{"formula": "GeSi5C6", "sg": "P31m, #157", "case": "(10-10) biaxial strain, ε = -0.5%", "xc": "GFN1-xTB (tight binding)", "directionally averaged hole effective mass (harmonic mean) [m₀]": 1.011, "strain energy per atom [meV/atom]": 0.804, "⟨σ∥⟩ (tension positive) [GPa]": -2.259}